Computed values

1. CsCl-type ZnLa [Pm-3m, No. 221]: DFT-r2SCAN K0 49 GPa
2. zirconium aluminum silicide ZrAl2Si [I4/mmm, No. 139]: DFT-r2SCAN enthalpy of formation -0.47 eV/atom
3. Ba2GeTe2Se2 [P21/m, No. 11], (011)-oriented surface: DFT-r2SCAN (remark: on (011), next to Te) dissociative chemisorption energy of CH4 with fragments on neighbouring sites at the r²SCAN level 1.90 eV
4. lanthanum magnesium palladium oxide La2MgPdO6 [P21/c, No. 14]: r2SCAN+rVV10 enthalpy of formation -2.77 eV/atom
5. indium gallium oxide In2Ga4O9 [P-1, No. 2]: r2SCAN+rVV10 enthalpy of formation -2.05 eV/atom
6. CuGe2As3 [Cc, No. 9], (13-3)-oriented surface: r2SCAN+rVV10 surface formation energy 0.87 J/m²
7. MgLaGeSi [I41/amd, No. 141], compare: mixture: PBEsol against the same mixture relaxed again E(compound) − E(competing-phase mixture) in PBEsol -42 meV atom⁻¹
8. potassium lead oxide K2Pb2O3 [I213, No. 199], (110)-oriented surface: r2SCAN+rVV10 ionisation energy I at the semilocal level 4.18 eV, semi-local DFT electron affinity (EA) 2.31 eV
9. V5Te4 [C2/m], (20-1) surface: DFT-r2SCAN (remark: on (20−1), next to V) energy barrier for H2 dissociation from the molecularly adsorbed state (r²SCAN) 1.98 eV, dissociative adsorption barrier of gas-phase H2 (r2SCAN) 1.72 eV, dissociative chemisorption energy of H2 with fragments on neighbouring sites at the r²SCAN level 1.61 eV, TS energy for H2 bond scission calculated with the r2SCAN meta-GGA 1.72 eV
10. LaB2O4Cl [P-1, No. 2]: DFT-r2SCAN mass density 3.98 g/cm³, decomposition energy ΔEd (compound minus competing phases) -4 meV atom⁻¹, cohesion energy 6.58 eV/atom
11. SrSi2O5 [Cmce]: DFT-HSE06 volume per atom 10.3 Å^3/atom
12. mercury aluminum telluride HgAl2Te4 [I-4, No. 82]: r2SCAN+rVV10 volume per atom 32.3 Å^3/atom
13. mercury cadmium selenide Hg3CdSe4 [Pmn21, No. 31]: r2SCAN+rVV10 enthalpy of formation -0.35 eV/atom
14. CoSn [P6/mmm], (10-13) surface, no spin: RPBE surface formation energy 1.14 J/m²
15. Zn2Si2SbAs3 [C2, No. 5]: DFT-HSE06 calculated smallest direct band-gap energy Eg,dir 1.38 eV
16. vanadium antimonide V2Sb [I4/mmm, No. 139]: DFT-r2SCAN elongation of the equilibrium crystal habit 1, flatness of the equilibrium crystal shape 2.39, surface area fraction of the dominant form on the equilibrium crystal shape 53 %, weighted surface energy of the Wulff shape 1.07 J/m², formation energy of a 5-nanometer particle -0.097 eV/atom, Wadell sphericity of the Wulff polyhedron 0.80